Simulation summary

Al3Pd4La2Si in P-4m2
functional: DFT-r2SCAN
E_form: -0.90 eV/atom

C5H10N2S2 in C2/c
functional: SevenNet-0+D3(BJ) (machine-learned potential)
remark: doubtful: it relaxed to a cell whose proportions differ from the given one's by over 8%
E_form: -0.15 eV/atom

CaGe2S3 in P-3m1
functional: r2SCAN+SOC
E_form: -0.88 eV/atom

ordered In2.5Ga0.5S4 in I-4
functional: DFT-r2SCAN
E_form: -0.65 eV/atom